According to r2SCAN, Lu2ZnO4 in C2/m, no. 12 has a volume of 13 Å³/atom.
At the r2SCAN+U and HSE06 level, CoPtF6 in R-3, no. 148 shows a static permittivity of 5.
According to r2SCAN + SOC, holes in copper gallium diselenide in P3m1, no. 156 (remark: The undoped crystal's own electrons and holes change the coefficient by 10 μV/K or more up to 10²⁰ per cm³ at 300 K, up to 10²¹ at 600 K and up to 10²¹ at 900 K, and the second set's often at heavier doping and lower temperature too. Those values, of which some even have their sign reversed, hang on the overlap, and on giving electrons and holes the same relaxation time. r2SCAN can close a real gap. HSE06 gives these bands no gap) has a highest power factor over relaxation time (300 K) of 5.3 ×10¹⁰ W/(m K² s), a highest power factor over relaxation time (600 K) of 12 ×10¹⁰ W/(m K² s) and a highest power factor over relaxation time (900 K) of 14 ×10¹⁰ W/(m K² s).
According to r2SCAN+rVV10, lithium tellurite in C2/c, no. 15 (300 K) has a lattice thermal conductivity of 6.0 W/(m K), an isotopically pure lattice thermal conductivity of 6.1 W/(m K), a lattice thermal conductivity in 100 nm grains of 4.4 W/(m K), a lattice thermal diffusivity of 2.6 mm²/s, an isochoric heat capacity of 2.33 MJ/(m³ K) and a heat capacity weighted anharmonic linewidth percent of frequency of 1.9.